Calculations on BaFe4Se8Sr (P4/m, No. 83) with DFT (PBEsol) (remark: not the ground state; doubtful: the cell and its end members may not have kept one structure) yield a mixing energy relative to BaFe2Se4 and SrFe2Se4 in the I4/m structure of 0.779 meV per atom.